r²SCAN gives FHfLaO₃ (Pc) a density of 7.41 g/cm³, an energy above competing phases of 72 meV/atom and a cohesive energy of 7.20 eV/atom.
HSE06 gives KLa₂PTe₂ (P-3m1) a calculated least direct gap of 1.70 eV and a calculated band gap with spin-orbit coupling of 0.92 eV.
r²SCAN predicts that the (10-1) surface of Al3O4(OH) (C2) has a surface energy of 1.68 J/m2.
PBEsol gives Cu₃NiY₂ (P2₁/m) a volume of 16.8 Å³/atom.
r²SCAN gives ThMn12-type Fe₁₂Y an elongation of the equilibrium shape of 1, a flatness of the equilibrium shape of 1.03, a share of the equilibrium shape on its main form of face of 21 %, a mean surface energy of the equilibrium shape of 2.10 J/m², a formation energy of a 5 nm particle of 0.238 eV per atom and a sphericity of the equilibrium shape of 0.98.
r²SCAN+U+rVV10 predicts that the (121) surface of CuCrO4 (P-1) has a surface energy of 0.53 J/m2.
r²SCAN+rVV10 gives AsIr₂ (311) (Fm-3m) a surface energy of 2.10 J/m2.
r²SCAN gives CuFe (Cmme) a shear modulus of 41 GPa and a Young's modulus of 113 GPa.